First-principles data

pristine Ta(110), surface Ta atom (bonded to 10 Ta, and to Si of the adsorbate; 0.1 Å above the adsorbate-free surface's top heavy atom) beside the adsorbed product of the step SiH3* → SiH2* + H* (earlier: SiH4 dissociates at its bond to H), adsorbate coverage of 0.81 per nm² by r2SCAN ΔSCF on r2SCAN+rVV10 geometries (remark: its lab check passed, but had no case like this; the product may have lower forms) -> Ta 4f7/2 BE (vs. EF, one-point calibration to experiment) 22.04 eV, tantalum 4f7/2 core-electron binding energy shift (ΔCEBE) from the same level in the substrate 0.47 eV, initial-state component of the Ta 4f7/2 binding energy shift with respect to the substrate line 0.58 eV, final-state contribution to the Ta 4f7/2 core-level shift relative to the substrate peak -0.11 eV
the gas-phase ligand exchange HfF4 + SiCl4 → HfClF3 + SiCl3F by r2SCAN-D4//ωB97X-D3(BJ) (remark: not checked against measurements) -> heat of reaction ΔH at 298 K -31.9 kJ mol⁻¹
amorphous In-Ga-Zn oxide (In:Ga:Zn = 1:4:1), O atom (bonded to 1 In and 2 Ga; 3.69 Å from the defect) at interstitial H (charge -1; as H on metal; nearest metals Ga at 1.8 Å, In at 1.9 Å, Ga at 2.2 Å, Ga at 3.2 Å and Ga at 3.3 Å) by LAK on r2SCAN geometries (remark: such values missed their lab check; a learned potential made the glass; usually not the lowest form at this charge; includes a lasting rearrangement of the glass) -> ¹⁷O quadrupole coupling constant (C_Q) 3.63 MHz
the transition state of the gas-phase ligand exchange Rh(hfac)(CO)2 + Zn(C2H5)2 → Rh(C2H5)(CO)2 + Zn(C2H5)(hfac), singlet path; hfac: hexafluoroacetylacetonate by ωB97X-D3(BJ) -> abs(ν_imag) 127 cm⁻¹, rhodium–zinc interatomic distance for the additional bond joining the reactants 2.52 Å, Rh-Zn Mayer bond order (extra bond between the reactants) 0.21, q_Hirshfeld (first reactant fragment) -0.02 e
SiHI2 adsorbed on the PF3-precovered (4.3 nm⁻²), Co/Si-terminated CoSi(100) surface, 1.17 nm² of surface per periodic cell by rev-vdW-DF2 (remark: this method missed its lab check on clean surfaces) -> formation energy referenced to gas-phase HI, SiH4 and H2 -2.07 eV, adsorption energy penalty vs. the clean surface (positive = weaker binding) 1.77 eV
wet-etch step in which H2O2 cleaves the Ga-N bond of Ga(NH2)2(NH3)-NHGa(NH2)2(NH3), a cluster representing GaN, in water without breaking its own O-O bond, 3 extra explicit H2O, [etchant] = 1 M, incoming ligand coordinates to the metal first by ωB97M-V/SMD//B3LYP-D4 (remark: this method missed its lab check; the metal has fewer neighbors than in many solids, so may react far more easily than its film; the metal may hold too few waters; ωB97M-V's barriers on metals are below measured ones; forms with a further bridge, which can be much lower, were left out) -> activation free energy at 25 °C (largest rise from the reactants or any earlier minimum) 45.0 kJ mol⁻¹, log10(k_Eyring/s⁻¹) per bond at 25 °C with 1 mol/L etchant 4.9
C (carbon) (Fd-3m), substitutional beryllium dopant, charge -2, atom: C with 3 C at 1.51 Å and 1 Be at 1.64 Å, 1.6 Å from the defect by HSE06 ΔSCF on r2SCAN geometries (remark: such values missed their lab check; one k-point can split like atoms by about 0.3 eV) -> ΔBE(C 1s) vs. defect-free bulk -4.31 eV
amorphous InGaO_x (In/Ga = 3/1), O atom (bonded to 3 In and 1 Ga at 1.94 to 2.26 Å), pristine, quenched model 8 by r2SCAN (remark: such values missed their lab check; a learned potential made the glass) -> ¹⁷O quadrupole coupling constant (C_Q) 1.90 MHz, η (EFG) 0.88
CH3C(CH)(CH3)NH2* + O* → CH3C(C)(CH3)NH2* + OH* step on the (110) surface of W by r2SCAN+rVV10//rev-vdW-DF2 (remark: the same calculation in rev-vdW-DF2 missed its lab check) -> activation barrier from reactants adsorbed at infinite separation 1.40 eV
[Pb(C2H3O2)2(H2O)](aq), roughly square pyramidal, singlet, ligand bound by 4 carboxyl O; ligand, in any protonation state: acetate by ωB97M-V/SMD//B3LYP-D4 with no outer waters -> min. Wiberg BO for Pb–O(carboxyl) 0.15, maximum Pb–O(carboxyl) Wiberg bond index (WBI) 0.33, Pb–OH2 Wiberg bond index 0.20
adsorbed Al(CH3)2 on RhAl(110) (mixed Al/Rh termination, Al precoverage 15.8 nm⁻²), 1.01 nm² of surface per periodic cell by rev-vdW-DF2 (remark: this method missed its lab check on clean surfaces) -> formation energy relative to Al(s), CH4(g) and H2(g) 0.65 eV, adsorption energy penalty vs. the clean surface (positive = weaker binding) 0.78 eV
α-cristobalite SiO2(101) with 4.9 NH2 per nm², etch step (*O)3Si(NH2) + HF(g) + H2O(g) → (*O)3SiF + H2O(g) + NH3(g) (HF replacing NH2, with H2O as the proton's relay), computational cell spanning 1.63 nm² in the surface plane by HSE06-D3(BJ)//r2SCAN+rVV10 (remark: not checked against measurements; the surface is metastable, as it has a lower form) -> pre-reaction coadsorption energy of the two molecules (negative values indicate binding) -1.28 eV, energy of the separated products relative to the separated reactants -0.63 eV, reaction energy from separated reactants to separated products at the most favorable site found -0.76 eV, reaction energy from separated reactants to adsorbed products -1.46 eV, energy change on desorption of both gaseous product molecules 0.83 eV
Al6Re (Cmcm), off-center Cl on Re's site by RPBE (remark: not checked against measurements; a lower pair with a displaced host atom isn't counted; may depend on the cell's size) -> defect formation energy relative to the lowest-energy Cl site at the Al-rich limit where a native defect becomes spontaneous 0.00 eV, defect formation energy relative to the lowest-energy Cl site at the Re-rich limit where a native defect becomes spontaneous 1.74 eV, formation energy relative to the most stable Cl site, at the midpoint of the chemical potential range 0.47 eV
B(CH3)3 + CH3SH → B(CH3)2(SCH3) + CH4 (gas-phase protonolysis) by ωB97M-V//ωB97X-D3(BJ) (remark: this method missed its lab check on activation energies) -> H(TS) − H(separated reactants) at 298 K on the singlet (S = 0) surface 89.4 kJ mol⁻¹
HfZrO4 (Pc), F on O's site next to Y on Hf's site, an ordered alloy, in its lowest form at each charge by DD-r2SCAN (remark: not checked against measurements) -> lowest principal elastic dipole moment at charge -2 and EF = Ev (positive sign: defect expands the lattice) 7.6 eV, middle of the three eigenvalues of the elastic dipole P, charge state q = -2, Fermi level pinned at the VBM, P > 0 for expansion 15.9 eV, maximum principal elastic dipole, charge -2, EF − E_VBM = 0 (positive for expansion) 26.2 eV
CH3CH(CH3)OH* decomposition to CH3C(CH3)OH* and H* on the (110) face of molybdenum carrying 2.3 acetylacetonate groups per square nanometer, 1.75 nm² cell, acac: acetylacetonate by rev-vdW-DF2 (remark: this method missed its lab check on clean surfaces' barriers; the layer has a lower arrangement that the search missed; the barrier may be too high, as the path starts above the reactants' lowest state) -> intrinsic activation energy of the surface step, from the adsorbed reactant 1.22 eV, energy of the activated complex relative to the reactant in the gas phase 0.60 eV